a 6-atom Sb cluster on Si(111), with one H on each top Si atom, lowest form found, unreacted with the surface; HSE06+D3(BJ)//r²SCAN+rVV10 (remark: the same calculation in r2SCAN+rVV10 missed its lab check; rests on an intact structure that is metastable against reacting with the surface); binding energy per atom relative to isolated adatoms (positive = bound) 2.16 eV; Eb/n relative to isolated gas-phase atoms (positive = bound) 2.45 eV; reaction energy for dissociation into adsorbed fragments of 4 and 2 atoms 1.67 eV
clean Cu(111) surface, one impact of a neutral 25 eV Ar atom, arriving at 90° to the surface plane, directed at a point 0.1 Å from the highest copper atom, line of approach 0.10 Å from top Cu and 1.36 Å from Cu 2.1 Å down from the top, target at 0 K; r²SCAN molecular dynamics (remark: not checked against measurements; a longer run might end differently; one trajectory, not a mean); final count N_broken of broken slab bonds 0.00
indium gallium zinc oxide (space group P2/m), vanadium dopant on a Ga site, Ga and Zn ordered in rows, charge +2, atom: O with 1 V at 1.71 Å and 2 Zn at 2.08 Å, 1.7 Å from the defect; PBEsol ΔSCF on r²SCAN geometries (remark: such values missed their lab check); ΔEB(O 1s) relative to the same site in the perfect lattice 1.24 eV; O 1s XPS chemical shift vs. the mean of all oxygen sites in the defect-free crystal 1.34 eV
m-ZrO2(-111) hydroxylated with 4.5 bridging OH nm⁻², reaction C3H9OSi* + H2O → C3H10OSi + OH* at a full inhibitor layer of (dimethylamino)trimethylsilane (bound by SiMe3(NMe2) + H* → SiC3H9* + C2H7N; 3.0 per nm²), surface cell area 1.33 nm²; ωB97M-V//r²SCAN+rVV10 (remark: r2SCAN+rVV10 missed its lab check on layers' densities and losses); adsorbed-product state energy with respect to the isolated reactants -0.07 eV; overall reaction energy, separated reactants to separated products 0.86 eV; energy cost of desorbing the volatile by-product 0.93 eV